DFT results

SiGe (F-43m) with Zn replacing 1.56% of the Ge atoms (3.7×10²⁰ cm⁻³), long-range-ordered alloy, regularly spaced neutral dopants, constrained to the pristine r2SCAN cell by r²SCAN (remark: not checked against measurements) → average linear lattice expansion if the cell were free to relax -0.008 %, (Δa/a)/N$_{dopant}$ -0.22 Å3, theoretical change in E$_{g}$ due only to the lattice strain from the dopants 0.000 eV
R3m phase of InGaZnO$_{4}$ with lanthanum impurities occupying 6.25% of the gallium lattice sites (7.7×10²⁰ per cm³), Ga and Zn occupying separate layers, ordered neutral dopants, lattice vectors from the r2SCAN-relaxed undoped crystal by r²SCAN (remark: not checked against measurements) → average linear lattice expansion if the cell were free to relax 0.496 %, fractional change in the c lattice constant if the supercell were relaxed 0.494 %, lattice strain perpendicular to the c axis upon cell relaxation 0.496 %, (Δa/a)/N$_{dopant}$ 6.46 Å3, theoretical change in E$_{g}$ due only to the lattice strain from the dopants -0.057 eV